Within r²SCAN ΔSCF on r²SCAN+rVV10 geometries, a C atom (in C6H15InN; bonded to 3 H and In) of reacted (3-dimethylaminopropyl)dimethylindium (split into C6H15InN (on Cu) and CH3 (on Cu)) on pristine copper (111) substrate (surface concentration Γ = 1.14 nm⁻²) (remark: not checked against measurements; other products may be lower) is found to have a core-level C 1s binding-energy shift (relative to C bonded to 3 H and In in gaseous InMe2(dmp), after adding the adsorbate-free surface's work function) of -0.51 eV, an initial-state part of the C 1s shift (relative to C bonded to 3 H and In in gaseous InMe2(dmp), after adding the adsorbate-free surface's work function) of 1.48 eV and a final-state (screening) part of the C 1s shift (relative to C bonded to 3 H and In in gaseous InMe2(dmp), after adding the adsorbate-free surface's work function) of -1.99 eV.
A C atom (bonded to 3 H and Si; one of 3 alike) of intact adsorbed SiMe3(NMe2) on clean RuAl(110) surface (surface concentration Γ = 1.00 nm⁻²) was studied in PBEsol ΔSCF on r²SCAN+rVV10 geometries (remark: not checked against measurements; the hole is probably overscreened in this small cell; a charge-transfer final state, so the main line may lie higher), where its shift in carbon 1s binding energy, after adding the work function of the surface without adsorbate, from that of C bonded to 3 H and one Si in N,N-dimethyltrimethylsilylamine vapour equals 0.21 eV.
Within HSE06 ΔSCF on r²SCAN+rVV10 geometries, a C atom (bonded to 3 H and N; one of 2 alike) of intact adsorbed SiMe3(NMe2) on Si(100)-(2×1) with the dangling bond of every dimer atom saturated by one F (surface concentration Γ = 0.85 nm⁻²) (remark: not checked against measurements) is found to have a ΔEB(C 1s) relative to C bound to one N and 3 H in gaseous (CH3)3SiN(CH3)2 of 0.98 eV.
Within HSE06 ΔSCF on r²SCAN geometries, hydrogen in an interstitial position adjacent to oxygen-site carbon (H_i–C_O) in corundum (Al2O3) (charge +1, atom: C with 1 H at 1.08 Å, 1 O at 1.71 Å and 4 Al at 1.99 to 2.22 Å, part of the defect) (remark: such values missed their lab check) is found to have a ΔEB(C 1s) relative to C_Al (q = +1) of -7.35 eV.
A C atom (in C2H5S; bonded to 3 H and C) of the adsorbed product of the step OH* + EtSH → SEt* + H2O on hydroxylated bixbyite In2O3(111) substrate with 3.4 × 10¹⁴ bridging OH groups/cm² (surface concentration Γ = 0.56 nm⁻²) was studied in r²SCAN ΔSCF on r²SCAN+rVV10 geometries (remark: not checked against measurements; the product may have lower forms), where its C 1s ΔBE vs. C bonded to 3 H and C in EtSH gas equals -1.72 eV, its initial-state part of the C 1s shift (relative to C bonded to 3 H and C in gaseous EtSH) equals -0.55 eV and its final-state (screening) part of the C 1s shift (relative to C bonded to 3 H and C in gaseous EtSH) equals -1.17 eV.
A C atom (in C4F6; bonded to 2 F and C, and to C of the surface) of reacted hexafluorobutadiene (turned into C5H3F6 (with CH3 from the slab, on Si)) on SiO2(101) (α-cristobalite, OSiMe3: 2.4 nm⁻², OH: 2.4 nm⁻²) (surface concentration Γ = 0.61 nm⁻²) was studied in PBEsol ΔSCF on r²SCAN+rVV10 geometries (remark: not checked against measurements; one of several forms of this termination; other products may be lower), where its C 1s binding energy shift relative to C bonded to 2 F and C in gas-phase C4F6 equals -1.65 eV.
A C atom (bonded to 3 Si at 1.76 to 1.77 Å; 3.2 Å from the defect's centre; 1.5 Å into the 4H-SiC from the interface at the Si face (0001) of 4H-SiC) at a regular C-C bond with added H (charge -1; 0.5 Å into the 4H-SiC from the interface at the Si face (0001) of 4H-SiC) in a stack of SiO2 on the polar faces of 4H-SiC (model 4) was studied in r²SCAN ΔSCF on HSE06 geometries (remark: atoms' shifts narrowly missed their lab check; one small model of the interface; the named bond stays whole, and another breaks), where its C 1s CLS vs. the mean BE inside defect-free 4H-SiC equals -2.49 eV.
Within RPBE ΔSCF on r²SCAN+rVV10 geometries, a C atom (in C4F4; bonded to F and 2 C, and to Mo of the surface) of reacted hexafluorobutadiene (split into C4F4 (on Mo) and 2 × F (on Mo)) on pristine molybdenum (110) substrate (surface concentration Γ = 0.89 nm⁻²) (remark: not checked against measurements; other products may be lower) is found to have a core-level C 1s binding-energy shift (relative to C bonded to 2 C and F in gaseous C4F6, after adding the adsorbate-free surface's work function) of -3.26 eV.
A C atom (bonded to 2 H, C and Ga; C-C 1.52 Å, C-Ga 1.99 Å) of intact adsorbed GaEt3 on clean NiAl(110) surface (surface concentration Γ = 1.08 nm⁻²) was studied in RPBE ΔSCF on r²SCAN+rVV10 geometries (remark: not checked against measurements; at best metastable, as a reacted form is lower), where its core-level C 1s binding-energy shift (relative to C bonded to 2 H, C and Ga in gaseous GaEt3, after adding the adsorbate-free surface's work function) equals -1.26 eV.
Within r²SCAN ΔSCF on r²SCAN+rVV10 geometries, a C atom (bonded to 3 H and C) of intact adsorbed EtSH on pristine aluminum (111) substrate (surface concentration Γ = 0.91 nm⁻²) (remark: not checked against measurements; the hole is probably overscreened in this small cell) is found to have a core-level C 1s binding-energy shift (relative to C bonded to 3 H and C in gaseous EtSH, after adding the adsorbate-free surface's work function) of -1.07 eV and a final-state (screening) part of the C 1s shift (relative to C bonded to 3 H and C in gaseous EtSH, after adding the adsorbate-free surface's work function) of -1.92 eV.
Within HSE06 ΔSCF on r²SCAN+rVV10 geometries, a C atom (in C4F6; bonded to 2 F and C, and to Si of the surface) of reacted hexafluorobutadiene (inserted into a surface Ge-Si bond) on Si0.5Ge0.5(100)-(2×1):H with one H per dimer atom (surface concentration Γ = 0.82 nm⁻²) (remark: not checked against measurements; one random arrangement of the alloy; other products may be lower) is found to have a C 1s binding energy shift relative to C bonded to 2 F and C in gas-phase C4F6 of -2.46 eV.
Within PBEsol ΔSCF on r²SCAN+rVV10 geometries, a C atom (in CHO2; bonded to H and 2 O) of reacted HCOOH (split into CHO2 (on In and Zn) and H (on O)) on bare amorphous InGaZnO4 (coverage 0.86 per nm²) (remark: not checked against measurements; one small patch, and a learned potential made the glass; other products may be lower; less sure, as electrons probably drifted into a level that the hole pulls down) is found to have a C 1s BE relative to that of C coordinated to H and 2 O in HCOOH vapor of -1.15 eV.
Within PBEsol ΔSCF on r²SCAN+rVV10 geometries, a C atom (bonded to 2 C and O, and to Ta of the surface) of intact adsorbed acetylacetone (enol) on clean, distorted cubic TaN(100) surface (surface concentration Γ = 0.65 nm⁻²) (remark: not checked against measurements; the thin slab distorts; the surface is metastable, as it has a lower form; the slab is probably too thin, so it may be 0.4 eV off; at best metastable, as a reacted form is lower) is found to have a core-level C 1s binding-energy shift (relative to C bonded to O and 2 C in gaseous Hacac, 1.31, 1.38 and 1.49 Å from its heavy neighbours, after adding the adsorbate-free surface's work function) of -3.56 eV.
A C atom (bonded to O and 2 C) of intact adsorbed acetylacetone (enol) on clean monoclinic HfO2(-111) slab (surface concentration Γ = 0.76 nm⁻²) was studied in r²SCAN ΔSCF on r²SCAN+rVV10 geometries (remark: not checked against measurements; at best metastable, as a reacted form is lower), where its C 1s BE relative to C coordinated to O and 2 C in acetylacetone vapor (1.31, 1.38 and 1.49 Å from the adjacent heavy atoms) equals -1.03 eV, its initial-state part of the C 1s shift (relative to C bonded to O and 2 C in gaseous Hacac, 1.31, 1.38 and 1.49 Å from its heavy neighbours) equals 0.44 eV and its final-state (screening) part of the C 1s shift (relative to C bonded to O and 2 C in gaseous Hacac, 1.31, 1.38 and 1.49 Å from its heavy neighbours) equals -1.47 eV.
A C atom (bonded to 3 H and C; one of 2 alike) of intact adsorbed tricarbonyl(2,3-dimethylbutadiene)ruthenium on bare Ru(0001) (coverage 0.99 per nm²) was studied in PBEsol ΔSCF on r²SCAN+rVV10 geometries (remark: not checked against measurements; at best metastable, as a reacted form is lower; the hole is probably overscreened in this small cell; a charge-transfer final state, so the main line may lie higher), where its core-level C 1s binding-energy shift (relative to C bonded to 3 H and C in gaseous Ru(dmbd)(CO)3, after adding the adsorbate-free surface's work function) equals -0.79 eV.
A C atom (in CH3; bonded to 3 H, and to Si of the surface; 1.9 Å above the adsorbate-free surface's top heavy atom) of reacted GaMe3 (split into CH3Ga (on Ni and Si) and 2 × CH3 (on Si)) on bare (010) surface of NiSi (space group Pnma, b < a and b < c) (surface concentration Γ = 0.89 nm⁻²) was studied in PBEsol ΔSCF on r²SCAN+rVV10 geometries (remark: not checked against measurements; the thin slab distorts; the surface is metastable, as it has a lower form; other products may be lower), where its C 1s core-level shift relative to C bonded to 3 H and Ga in gas-phase GaMe3, with the work function of the adsorbate-free surface added equals -1.38 eV.
A C atom (bonded to H and 2 C, and to Si of the surface; one of 2 alike) of intact adsorbed CpH on clean CoSi2(111) surface with Si–Co–Si trilayer termination (surface concentration Γ = 0.91 nm⁻²) was studied in r²SCAN ΔSCF on r²SCAN+rVV10 geometries (remark: not checked against measurements), where its core-level C 1s binding-energy shift (relative to C bonded to H and 2 C in gaseous CpH, 1.35 and 1.49 Å from its heavy neighbours, after adding the adsorbate-free surface's work function) equals -0.98 eV, its initial-state part of the C 1s shift (relative to C bonded to H and 2 C in gaseous CpH, 1.35 and 1.49 Å from its heavy neighbours, after adding the adsorbate-free surface's work function) equals 1.63 eV and its final-state (screening) part of the C 1s shift (relative to C bonded to H and 2 C in gaseous CpH, 1.35 and 1.49 Å from its heavy neighbours, after adding the adsorbate-free surface's work function) equals -2.61 eV.
A C atom (in C6H15NSi; bonded to 2 H and C, and to 2 W of the surface) of reacted SiH3(NiPr2) (split into C6H16NSi (on W) and H (on W)) on pristine tungsten (110) substrate (surface concentration Γ = 0.88 nm⁻²) was studied in r²SCAN ΔSCF on r²SCAN+rVV10 geometries (remark: not checked against measurements; other products may be lower), where its binding-energy shift ΔEB of the C 1s level from that of C bound to 3 H and one C in gaseous SiH3(NiPr2) after addition of the adsorbate-free surface's work function φ equals -1.38 eV, its ΔBE_initial(C 1s) vs C bonded to 3 H and C in gas-phase SiH3(NiPr2) (adsorbate-free surface WF added) equals 1.92 eV and its final-state effect on the carbon 1s core-level shift from carbon bonded to 3 H and another C in an isolated SiH3(NiPr2) molecule after vacuum-level alignment with the adsorbate-free surface's work function equals -3.30 eV.
Within r²SCAN ΔSCF, silicon-site phosphorus adjacent to nitrogen-site carbon (PSi–CN) in β-Si3N4 in P6_3/m, no. 176 (charge 0, on the N site with 3 Si at 1.73 to 1.74 Å, atom: C with 1 P at 1.66 Å and 2 Si at 1.77 to 1.78 Å, part of the defect) (remark: such values missed their lab check) is found to have a ΔEB(C 1s) relative to C_Si (q = 0) of -7.44 eV, an initial-state contribution to the C 1s core-level shift relative to substitutional C on the Si site in charge state 0 of -7.25 eV and a C 1s XPS shift due to final-state effects (referenced to carbon substituting for silicon in the 0 charge state) of -0.19 eV.